## KLiTaNbO6 (F-43m)
LDA results
remark: doubtful: the cell and its end members may not have kept one structure
ΔE_mix vs. Fm-3m K2TaNbO6 and Fm-3m Li2TaNbO6: 2.713 meV/atom

## C11b Cr2Al (I4/mmm)
PBE results
mean density of states in a window of roughly ±0.4 eV centred on E_F: 0.799 states/eV per atom

## MoP4 (C2/c), (010) surface, 11.1 Å film
PBE results
mean density of states in a window of roughly ±0.2 eV centred on E_F: 0.500 states/eV per atom

## BaSe2 (barium diselenide) (C2/c), (010) surface, 7.2 Å thick film
r2SCAN results
surface energy γ: 0.62 J m-2